formula  space group  system  functional  result
S4Se4VW3  Cm, #8  neutral antisite S on the Se sublattice (site 4 of 4), 24-atom supercell, referenced to the pure elements  rVV10  ΔEf -0.63 eV
Co3Fe4Pd(100)  I4/mmm, #139  slab thickness = 9.6 Å  PBEsol  workfunction 4.82 eV
YbCd2  P63/mmc  (10-10) surface, 10.2 Å film  r²SCAN  average nearest-neighbor distance 3.059 Å; vertical distance between the film's topmost and bottommost nuclei 9.050 Å; min. internuclear distance 2.886 Å
CoPt3(11-20)  R-3m, #166  slab thickness = 8.2 Å  PBEsol  workfunction 5.20 eV